{"formula": "laitakarite (Bi4Se2S)", "case": "under 3 GPa pressure", "xc": "r2SCAN+rVV10", "mean atomic volume [A^3/atom]": 28.0}
{"formula": "V3Mo2", "sg": "I4/mmm", "xc": "PET-OMAD-S (machine-learned potential)", "lowest ω_opt(Γ) (< 0 if imaginary) [cm-1]": 104.1}
{"formula": "W2CoIrNi2Si6", "sg": "Fmm2", "xc": "PET-OMat-S (machine-learned potential)", "mean atomic volume [A^3/atom]": 14.6}
{"formula": "MnZrF6", "sg": "R-3", "xc": "DFT-r2SCAN", "maximum local spin moment [μB]": 4.443}
{"formula": "BeCd2O3", "sg": "Imm2", "case": "-2.4% biaxial strain in the (001) plane, other dimensions held", "xc": "MS1", "E_strained − E_unstrained [meV per atom]": 12.81, "mean in-plane stress σ∥ (positive = tensile) [GPa]": -6.767}
{"formula": "Hf3ScTi4As4", "sg": "I4mm", "xc": "DFT-r2SCAN", "density [g/cm³]": 8.565, "average nearest-neighbor distance [Å]": 2.693, "lattice constant a [Å]": 5.288, "cell length c [Å]": 14.86, "average distance from the As site to its 9 nearest neighbors [Å]": 2.727}
{"formula": "ordered Si0.5Ge0.125Sn0.375", "sg": "Cmm2", "case": "(001) in-plane biaxial strain of +1.5%", "xc": "PET-MAD-S 1.6 (machine-learned potential)", "mean atomic volume [A^3/atom]": 26.0}
{"formula": "copper gallium selenide (CuGaSe2)", "sg": "P3m1", "xc": "optB88-vdW", "calculated band gap [eV]": 0.00, "measured": "CuGaSe2 (chalcopyrite, I-42d): band gap 1.63 eV (298 K)"}
{"formula": "BaSr5Ni2O8", "sg": "C2", "xc": "r2SCAN+rVV10", "net spin moment [μB per atom]": 0.25}
{"formula": "Sn2Si2Ge3C", "sg": "Cmm2", "xc": "OFR2", "formation energy per atom [eV per atom]": 0.30}
{"formula": "Ba2CuO2F", "sg": "R-3m", "xc": "r2SCAN+D3(BJ)-ATM", "remark": "without LO-TO splitting", "highest phonon wavenumber at q = 0 (without LO–TO splitting) [cm-1]": 644}
{"formula": "ordered Sn0.4Si0.4Ge0.2", "sg": "R3m", "case": "-2.4% axial strain in the [0001] direction", "xc": "optB88-vdW", "density of states within about 0.2 eV of the Fermi energy [states/eV per atom]": 0.040, "E_strained − E_unstrained [meV per atom]": 5.561, "uniaxial stress σ (positive in tension) [GPa]": -2.722}
{"formula": "AlZrIn6", "sg": "P4/mmm", "xc": "DFT-PBEsol", "calculated band gap [eV]": 0.00}
{"formula": "BaNiPF", "sg": "P4/nmm", "case": "ε_biax = +1.6% in the (001) plane, all other strains zero", "xc": "DFT (LDA)", "density of states within about 0.2 eV of the Fermi energy [states/eV per atom]": 0.415}
{"formula": "In2BNP2", "sg": "Cm", "xc": "MACE-MPA-0 (machine-learned potential)", "polycrystalline shear modulus in the Voigt-Reuss-Hill approximation [GPa]": 22.13, "E_VRH [GPa]": 60.05, "Poisson's ratio (Hill)": 0.357, "vL (polycrystal) [km/s]": 4.433, "transverse acoustic velocity vT in polycrystalline form [km/s]": 2.092, "θD from elastic constants [K]": 270.9}
{"formula": "Sc2ZrGa", "sg": "Pmm2", "xc": "DFT-r2SCAN", "formation energy per atom [eV per atom]": -0.28}
{"formula": "lanthanum fluoroselenide (LaSeF)", "sg": "P63mc", "xc": "rMGGAC", "harmonic mean of the directional hole effective masses [m_e]": 2.184}
{"formula": "TiAs", "sg": "P63/mmc", "case": "+1.5% uniaxial strain along [11-20]", "xc": "DFT-r2SCAN", "electron-phonon resistivity at 300 K [micro-ohm cm]": 39.0}
{"formula": "PdSn2", "sg": "Fm-3m", "case": "+1.5% axial strain in the [001] direction", "xc": "DFT-PBEsol", "density of states within about 0.2 eV of the Fermi energy [states/eV per atom]": 0.386, "Fermi-surface average of vF [10⁵ m/s]": 9.556, "E_strained − E_unstrained [meV per atom]": 0.749, "uniaxial stress σ (positive in tension) [GPa]": 0.826}
{"formula": "In3Ga4P6As", "sg": "R3m", "xc": "DFT (LDA)", "electron effective mass [m_e]": 0.05}
{"formula": "Pb2OSe", "sg": "I-42d", "xc": "DFT-HSE06", "formation energy per atom [eV per atom]": -0.55}
{"formula": "HgCd2STe2", "sg": "Cm", "xc": "DFT-PBEsol", "bulk modulus B [GPa]": 47}
{"formula": "PtCuAl2", "sg": "I4/mmm", "xc": "DFT-HSE06", "remark": "doubtful: it includes the strain energy of another functional's geometry", "formation energy per atom [eV per atom]": -0.76}
{"formula": "Y2C3N6", "sg": "C2/m", "case": "(001) in-plane biaxial strain of -4.5%", "xc": "DFT-HSE06", "longest C bond length in the first coordination shell [Å]": 1.238, "perpendicular strain ε⊥ along the (001) normal [%]": 1.713}